[rev-vdW-DF2] the reaction CH2C(O)CHCHCHC* + O* → CH2C(O)CCHCHC* + OH* on Rh(211): length of the breaking C-H bond in the transition state = 1.58 angstrom, d_TS(H-O), forming bond = 1.09 angstrom, magnitude of the imaginary frequency at the transition state in the rigid-slab approximation = 435 cm^-1, total net Bader charge of the adsorbed species in the TS geometry = -1.49 e, zero-point energy contribution to the forward activation barrier = -0.15 eV
[rev-vdW-DF2] the reaction CH3OH* → CH2OH* + H* on Ru(0001) precovered with 1.3 PhEt per nm², 1.59 nm² cell, PhEt: ethylbenzene: length of the breaking C-H bond in the transition state = 1.47 angstrom, magnitude of the imaginary frequency at the transition state in the rigid-slab approximation = 955 cm^-1, total net Bader charge of the adsorbed species in the TS geometry = -0.18 e, zero-point energy contribution to the forward activation barrier = -0.17 eV
[rev-vdW-DF2] the reaction CH3CC* → CH2CC* + H* on Mo(111): length of the breaking C-H bond in the transition state = 1.51 angstrom, magnitude of the imaginary frequency at the transition state in the rigid-slab approximation = 1055 cm^-1, total net Bader charge of the adsorbed species in the TS geometry = -1.71 e, zero-point energy contribution to the forward activation barrier = -0.13 eV
[rev-vdW-DF2] H-transfer step from adsorbed CH3N(CH2)CH3 to the Ni(111) surface, CH3N(CH2)CH3* → CH3N(CH2)CH2* + H*: length of the breaking C-H bond in the transition state = 1.50 angstrom, magnitude of the imaginary frequency at the transition state in the rigid-slab approximation = 992 cm^-1, total net Bader charge of the adsorbed species in the TS geometry = -0.29 e, zero-point energy contribution to the forward activation barrier = -0.15 eV
[rev-vdW-DF2] dissociation of adsorbed cyclo[CH(O)CHCH2CH2CHCH] into cyclo[CH(O)CHCH2CHCHCH]* and H* on Ir(211): length of the breaking C-H bond in the transition state = 1.40 angstrom, magnitude of the imaginary frequency at the transition state in the rigid-slab approximation = 633 cm^-1, total net Bader charge of the adsorbed species in the TS geometry = -0.50 e, zero-point energy contribution to the forward activation barrier = -0.15 eV